First-principles data

Compound; System; Functional; Remark; Result
Pd in place of one Si atom 2.5 Å below the Ni/Si-terminated NiSi(111) surface; axes b < a < c; rev-vdW-DF2; this method missed its lab check on pure metals; "substitution energy (Pd taken from solid Pd, Si returned to solid Si) 1.15 eV; segregation energy (from the like site 4.9 Å deep, negative if this site is favored) -0.18 eV"
single Sn-for-Rh substitution in the uppermost atomic plane of Rh(110); -; r2SCAN+rVV10 on rescaled rev-vdW-DF2 geometries; the same calculation in rev-vdW-DF2 missed its lab check on pure metals; substitution energy (Sn taken from solid α-Sn, Rh returned to solid Rh) -2.47 eV
Si in place of one Mo atom 1.7 Å below the Si-terminated hexagonal MoSi2(10-11) surface; Si relaxes off the site; rev-vdW-DF2; this method missed its lab check on pure metals; "substitution energy (Si taken from solid Si, Mo returned to solid Mo) 1.95 eV; segregation energy (from the like site 4.6 Å deep, negative if this site is favored) -2.17 eV"
single In-for-Mo substitution in the uppermost atomic plane of Mo(100); -; rev-vdW-DF2; this method missed its lab check on pure metals; "substitution energy (In taken from gaseous InH3 minus 3/2 H2, Mo returned to solid Mo) -3.75 eV; segregation energy (from the like site 4.6 Å deep, negative if this site is favored) -3.03 eV"
substitutional Sn at a lattice site 4.6 Å below the stepped Ir(211) surface; -; r2SCAN+rVV10 on rescaled rev-vdW-DF2 geometries; the same calculation in rev-vdW-DF2 missed its lab check on pure metals; substitution energy (Sn taken from solid α-Sn, Ir returned to solid Ir) 0.68 eV
Al in place of one Si atom 1.9 Å below the Co/Si-terminated CoSi2(110) surface; -; BEEF-vdW on rescaled rev-vdW-DF2 geometries; the same calculation in rev-vdW-DF2 missed its lab check on pure metals; "substitution energy (Al taken from solid Al, Si returned to solid Si) 0.05 eV; segregation energy (from the like site 3.8 Å deep, negative if this site is favored) 0.01 eV"
substitutional O at the Ti site 4.6 Å below the Si/Ti-terminated C54-TiSi2(131) surface; cell edges a₀ < b₀ < c₀, O sits off the site in the optimized structure; RPBE on rescaled rev-vdW-DF2 geometries; the same calculation in rev-vdW-DF2 missed its lab check on pure metals; substitution energy (O taken from gaseous H2O minus H2, Ti returned to solid Ti) 3.71 eV
substitutional C at a lattice site 0.8 Å below the stepped Ru(10-15) surface; optimized geometry has C off its nominal site; RPBE on rescaled rev-vdW-DF2 geometries; the same calculation in rev-vdW-DF2 missed its lab check on pure metals; "substitution energy (C taken from gaseous CH4 minus 2 H2, Ru returned to solid Ru) 3.51 eV; segregation energy (from the like site 3.9 Å deep, negative if this site is favored) -0.87 eV"
NiAl(110) slab with one As atom substituted at the Ni site 4.2 Å below its Al/Ni-terminated surface; -; RPBE on rescaled rev-vdW-DF2 geometries; the same calculation in rev-vdW-DF2 missed its lab check on pure metals; substitution energy (As taken from gaseous AsH3 minus 3/2 H2, Ni returned to ferromagnetic solid Ni) 2.25 eV